Computed values

With DFT (PBEsol), we obtain for AuSbTe (No. 15) (remark: doubtful: it relaxed to a cell whose proportions differ from the given one's by over 8%) a Hill shear modulus of 23.50 GPa, a Hill-averaged Young's modulus of 59.11 GPa, a polycrystalline Poisson's ratio ν (Hill average) of 0.257, a longitudinal sound speed in the polycrystalline material of 2.747 km/s, a vt (polycrystal) of 1.570 km/s and a Debye temperature (elastic) of 175.5 K.
With DFT (PBEsol), we obtain for Au3Cu3Ga(0001) surface (No. 176) (4.5-Å-thick slab) a calculated VBM–CBM gap of 0.0 eV.
With SCAN, we obtain for Sn substituting for B in KBO2 (R-3c) (1 in 12) a calculated maximum gap around the Fermi energy of 3.112 eV and a calculated E_LUMO − E_HOMO of 1.096 eV.
With HSE06 hybrid DFT, we obtain for the Hf(Sc) defect in Sc2TiRh5B2 (No. 127) (1 of 8 replaced) a density of electronic states g(E) within roughly 0.4 eV on either side of the Fermi level of 0.196 states/eV per atom.
With r²SCAN+SOC, we obtain for the V(Nb)× defect in Nb2CSb (No. 166) (28-atom cell, chemical potentials of the pure elements) an E_f of 2.0 eV.
Calculations on the (110) facet of galena (PbS) (No. 225) (8.3-Å-thick slab) with r2SCAN meta-GGA yield an ionisation energy of 4.8 eV. In the lab, PbS (Fm-3m) shows an ionisation energy of 5 eV (photoemission threshold).
With DFT (PBEsol), we obtain for Cr2Ni9Sn (No. 123) a density of electronic states g(E) within roughly 0.4 eV on either side of the Fermi level of 1.109 states/eV per atom, a spin polarization near the Fermi level of 50.69 % and a maximum spin magnetic moment on a single atom of 1.867 μB.
With PBEsol+U+D3, we obtain for the Mg(Cu) defect in orthorhombic CuGeO3 (doped with 25% magnesium) (remark: not the ground state) a net magnetic moment of the simulation cell (spin only) of 3 μB and a maximum spin magnetic moment on a single atom of 0.696 μB.
Calculations on the Bi(Si) defect (5-fold site) in Ca2Pt7GaSi3 (No. 119) (1 of 6 replaced) with MS-B86bl yield a density of electronic states g(E) within roughly 0.4 eV on either side of the Fermi level of 0.321 states/eV per atom.
Calculations on Ti4Pt3NiGe4 (No. 115) with DFT (PBEsol) yield an elastic stiffness constant C13 of 135.8 GPa, an elastic stiffness constant C33 of 235.1 GPa, an elastic stiffness constant C44 of 89.57 GPa and a polycrystalline Poisson's ratio ν (Hill average) of 0.317.
With DFT (PBEsol), we obtain for TiPtO4(100) surface (No. 109) (9.7-Å-thick slab) a specific surface energy of 1.2 J/m2.
With SevenNet-l3i5 (machine-learned potential), we obtain for Mg4NiCu2 (No. 166) an average volume per atom of 17 Å^3/atom.
With DFT (PBEsol), we obtain for the Fe(Al) defect in MgAl2O4 spinel (No. 227) (1 of 16 replaced) a net magnetic moment of the simulation cell (spin only) of 5.001 μB and a maximum spin magnetic moment on a single atom of 4.014 μB.
Calculations on RhCoCu2Al6(11-20) surface (No. 156) (8.1-Å-thick slab) with HSE03 yield a calculated VBM–CBM gap of 0.0 eV.
Calculations on Ti2CoAl(11-20) surface (No. 160) (7.1-Å-thick slab) with EAM (force field) yield a specific surface energy of 1.4 J/m2.
With EV93, we obtain for Cs2SiH6(11-20) surface (No. 164) (11.5-Å-thick slab) a calculated minimum direct band gap of 1.806 eV.